Ba₂RhAuGa (space group P4/nmm, No. 129); r2SCAN; hyperbolic bandwidth: 0.00 eV; mean imaginary dielectric constant ε₂ due to interband transitions at wavelengths of 800 to 2500 nm: 29
K₃CaV₂O₈ (space group C2/m, No. 12); r2SCAN; electron occupation of the 3p subshell per potassium atom: 6.0; DOS-weighted average of E − E_VBM over occupied K 3p states: -11.27 eV; electron occupation of the 3d subshell per vanadium atom: 3.0; DOS-weighted average of E − E_VBM over occupied V 3d states: -2.68 eV; electron occupation of the 2p subshell per oxygen atom: 4.9; DOS-weighted average of E − E_VBM over occupied O 2p states: -1.62 eV